Within MACE-MPA-0 (machine-learned potential), Pb6Sn4Se3STe6 (C2) is found to have a maximum phonon frequency at Γ (simulation cell) of 161.5 cm^-1 and an energy of mixing ΔE_mix (reference states: Pb3Sn2Se2Te3 and Pb3Sn2S2Te3, both in space group Imm2) of -0.412 meV atom⁻¹.

SnGeO4 (P21/c) was studied in revPBE, where its V/N equals 11.6 Å³ per atom.

The (100) surface of Co2Al5 (C2/m) (4.2 Å film) was studied in optB88-vdW, where its average DOS within approximately ±0.2 eV of the Fermi level equals 0.711 states/eV per atom.

The (010) surface of Ga5P2As3 (Cm) (3.9 Å film) was studied in PBEsol+D3, where its electron affinity equals 3.74 eV.

Within rigid-ion Morse (force field), Sr2ZrTiO6 (Fm-3m) (remark: doubtful: the cell and its end members may not have kept one structure) is found to have an energy of mixing ΔE_mix (reference states: SrTiO3 and SrZrO3, both in space group Pm-3m) of -4.458 meV atom⁻¹.

Within DFT (PBE), ZrMoTe8 (P422) is found to have a formation energy per atom of -0.35 eV/atom.

rutile (titanium dioxide) was studied in DFT-LDA, where its theoretical largest eigenvalue gap in the neighborhood of the Fermi level equals 1.792 eV and its theoretical ε(lowest unoccupied) − ε(highest occupied) equals 1.792 eV. As measured, it has a band gap of 3.0 eV (rutile).

The (10-10) surface of Zr2TiN3 (P-3m1) (8.2 Å film) was studied in DFT (PBE), where its WF equals 3.67 eV.

Within EAM (force field), Co3Ag (I4/mmm) is found to have an elastic stiffness constant C44 of 72.37 GPa and a Voigt-Reuss-Hill Poisson ratio ν_VRH of 0.367.

W substituting for Zr (WZr) in ZrTiN2 (R-3m) (1 out of 7) was studied in WC (remark: doubtful: it includes the strain energy of another functional's geometry), where its energy of substitution equals 3.40 eV.

Within DFT (PBEsol), the (111) surface of vacancy-ordered double perovskite Rb2WCl6 (Fm-3m) (5.7 Å film) is found to have an average DOS within approximately ±0.2 eV of the Fermi level of 1.293 states/eV per atom.

InGaB6N4P4 (Cm) was studied in PET-OMAD-S (machine-learned potential) (remark: doubtful: the cell and its end members may not have kept one structure), where its energy of mixing ΔE_mix (reference states: GaB3N2P2 and InB3N2P2, both in space group Cm) equals 15.23 meV atom⁻¹.

A nanosheet of Ta2SSe3 (R3m) (1 monolayer) was studied in PBE+D3(BJ), where its average DOS within approximately ±0.2 eV of the Fermi level equals 0.760 states/eV per atom.

copper selenate (Cmcm) was studied in HSE06+D3(BJ), where its magnetic moment per atom equals 0.17 μB/atom.

The (0001) surface of α-Ti (P63/mmc) (6.9 Å film) was studied in WC, where its average DOS within approximately ±0.2 eV of the Fermi level equals 2.067 states/eV per atom.

Within r2SCAN meta-GGA, the (010) surface of VMoGe4 (P21/m) (6.9 Å film) is found to have a WF of 4.59 eV.